Simulation summary

According to r2SCAN+rVV10, the reaction Cu* + Cl* + CH3CN(g) → Cu vacancy + CuCl(CH3CN)(g) at a top Cu atom (originally bonded to 3 Cl) on (110) facet of CuCl (surface area of 1.60 nm² per cell) (remark: not checked against measurements; the whole slab distorted, so it may not be the real surface) has an overall reaction energy per atom removed of 0.87 eV.